Relaxed structures from a DFT study of the reaction Sc(Me-amd)3* → Sc(Me-amd)2* + Me-amd* on Al/Sc-terminated Al3Sc(111) precovered with 6.9 H per nm²

They can include metastable forms and reference structures, such as a clean host or a free molecule. Learned potentials proposed many of the starting structures, and made any amorphous part.

A slab (Al84H14Sc28), relaxed in rev-vdW-DF2 with the first 56 atoms held:
126
Lattice="15.3199 0 0 -7.66 13.2674 0 0 0 27.5" pbc="T T F"
Sc 0 0 6
Al 7.66 0 6
Al 2.736 0.948 6
Al 10.396 0.948 6
Sc 5.471 1.895 6
Al 13.131 1.895 6
Al 0.547 2.843 6
Al 8.207 2.843 6
Al 3.283 3.791 6
Sc 10.943 3.791 6
Al -1.641 4.738 6
Al 6.019 4.738 6
Sc 1.094 5.686 6
Al 8.754 5.686 6
Al -3.83 6.634 6
Al 3.83 6.634 6
Al -1.094 7.581 6
Sc 6.566 7.581 6
Al 1.641 8.529 6
Al 9.301 8.529 6
Sc -3.283 9.477 6
Al 4.377 9.477 6
Al -0.547 10.424 6
Al 7.113 10.424 6
Al -5.471 11.372 6
Sc 2.189 11.372 6
Al -2.736 12.32 6
Al 4.924 12.32 6
Al 6.019 0.316 8.364
Al 13.678 0.316 8.364
Al 1.094 1.264 8.364
Sc 8.754 1.264 8.364
Al 3.83 2.211 8.364
Al 11.49 2.211 8.364
Sc -1.094 3.159 8.364
Al 6.566 3.159 8.364
Al 1.641 4.107 8.364
Al 9.301 4.107 8.364
Sc 4.377 5.054 8.364
Al 12.037 5.054 8.364
Al -0.547 6.002 8.364
Al 7.113 6.002 8.364
Al 2.189 6.95 8.364
Sc 9.848 6.95 8.364
Al -2.736 7.897 8.364
Al 4.924 7.897 8.364
Sc 0 8.845 8.364
Al 7.66 8.845 8.364
Al -4.924 9.793 8.364
Al 2.736 9.793 8.364
Al -2.189 10.74 8.364
Sc 5.471 10.74 8.364
Al 0.547 11.688 8.364
Al 8.207 11.688 8.364
Sc -4.377 12.636 8.364
Al 3.283 12.636 8.364
Sc 12.026 0.629 10.723
Al -0.54 1.554 10.737
Sc 2.185 2.526 10.726
Al 9.863 2.552 10.737
Al 4.928 3.461 10.738
Al 0.009 4.443 10.74
Sc 7.659 4.421 10.72
Al 2.731 5.377 10.74
Sc -2.186 6.324 10.727
Al 5.49 6.337 10.736
Al -4.379 8.207 10.738
Sc 3.279 8.215 10.723
Sc 8.761 10.107 10.729
Al 3.816 11.056 10.739
Sc -1.101 11.996 10.726
Al 6.577 12.013 10.734
Al 4.386 0.622 10.76
Al 7.108 1.561 10.767
Al 12.59 3.49 10.776
Al 10.41 5.379 10.77
Al 0.544 7.29 10.803
Al 8.209 7.281 10.769
Al -1.598 9.155 10.786
Al 6.008 9.165 10.771
Al 1.081 10.118 10.759
Al -3.825 11.084 10.761
Al -6.019 12.936 10.77
Al 1.612 12.968 10.763
Al 2.766 0.871 13.134
Al 10.313 0.953 13.13
Sc 5.452 1.925 13.13
Al 13.147 1.925 13.109
Al 8.201 2.792 13.126
Al 0.491 2.858 13.133
Al 3.308 3.804 13.101
Sc 10.934 3.79 13.14
Al 5.989 4.747 13.097
Sc 1.134 5.67 13.134
Al 8.781 5.726 13.109
Al 3.856 6.586 13.117
Sc 6.561 7.585 13.139
Sc -3.282 9.476 13.06
Al 7.031 10.432 13.13
Sc 2.201 11.408 13.103
Al 4.918 12.265 13.125
Sc 7.646 13.261 13.135
Al -1.597 4.739 13.216
Al -3.847 6.692 13.238
Al 9.356 8.534 13.209
Al 1.603 8.579 13.218
Al 4.326 9.498 13.193
Al -5.418 11.347 13.216
Al -1.102 7.585 13.271
Al -0.55 10.407 13.298
Al -2.74 12.306 13.309
Al -0.026 13.257 13.304
H 13.516 0.331 14.137
H 1.191 1.378 14.13
H 11.542 2.069 14.133
H 3.676 2.268 14.132
H 6.637 3.298 14.137
H 1.744 3.97 14.14
H 9.143 4.147 14.137
H 7.16 5.866 14.132
H 2.35 6.997 14.134
H 4.787 7.868 14.148
H 7.692 8.99 14.14
H 8.182 11.537 14.142
H 3.376 12.766 14.126
H 12.104 5.137 14.162
